Calculated properties

Mg2Hg2BeZn3S8 [No. 6] was studied in LAK, where its hole mass (harmonic mean over directions) equals 0.643 m_e.
Within r2SCAN+D3(BJ), C2H7N3O2 [No. 2] (remark: doubtful) is found to have a hole mass (harmonic mean over directions) of 3.468 m_e.
AlAsSSe3 [No. 1] was studied in r2SCAN meta-GGA (remark: doubtful), where its hole mass (harmonic mean over directions) equals 1.153 m_e.
C2H8N4O3 [No. 14] (at 1.5 GPa) was studied in optB86b-vdW (remark: doubtful), where its hole mass (harmonic mean over directions) equals 3.298 m_e.
C4H11NO2Se [No. 31] was studied in TASK, where its hole mass (harmonic mean over directions) equals 1.553 m_e.
beta-oxygen (biaxial ε∥ = +1%, (0001) plane) was studied in TM (remark: doubtful), where its hole mass (harmonic mean over directions) equals 4.670 m_e.
BiSc3O6 [R-3] was studied in DFT-LDA, where its hole mass (harmonic mean over directions) equals 2.280 m_e and its median energy of the optical transitions equals 6.482 eV.
Within rVV10, C2H6Se6 [No. 14] is found to have a hole mass (harmonic mean over directions) of 1.720 m_e.
C8H10BrNO [No. 2] was studied in r2SCAN+D3(BJ)-ATM (remark: doubtful), where its hole mass (harmonic mean over directions) equals 5.962 m_e.
CaAg2S2 [No. 164] (at 20 GPa) was studied in WC+SOC, where its hole mass (harmonic mean over directions) equals 0.396 m_e.
Within optPBE-vdW, Pb2CdZnSe4 [No. 156] is found to have a hole mass (harmonic mean over directions) of 0.728 m_e.
Zr4N2O5 [No. 108] was studied in DFT (PBEsol), where its hole mass (harmonic mean over directions) equals 1.663 m_e.
Within WC, SrCaTi4O10 [P1] (-2% biaxial strain in the (100) plane) (remark: doubtful) is found to have a hole mass (harmonic mean over directions) of 3.863 m_e.
ScSn2TaO6 [No. 225] was studied in DFT (PBEsol), where its hole mass (harmonic mean over directions) equals 0.372 m_e and its median energy of the optical transitions equals 5.035 eV.
Within BLYP, KCaPO4 [No. 14] (remark: doubtful) is found to have a hole mass (harmonic mean over directions) of 5.958 m_e.
CsKCuBrCl6 [No. 131] was studied in r2SCAN meta-GGA, where its hole mass (harmonic mean over directions) equals 0.614 m_e and its energy relative to the I-4m2 order equals -0.342 meV/atom.